{"compound": "GaN", "system": "F–F complex (F(i)–F(i)), charge -2, Cs symmetry", "method": "RPBE at r2SCAN's lattice", "shortest F–Ga bond length at the defect (72-site supercell, single k-point) [Å]": 1.946, "d(F–Ga) (2nd shortest bond at the defect, 72-site cell, 1 k-point) [Å]": 1.956}